With PBEsol, we obtain for InBr [No. 63] a lowest zone-center optical phonon frequency (negative if imaginary) of 22.93 cm⁻¹.

Calculations on La6FeCoSn2 [No. 107] (-3% strain applied along the [100] axis) with SevenNet-l3i5 (machine-learned potential) (remark: doubtful) yield a cell volume per atom of 31 Å3/atom.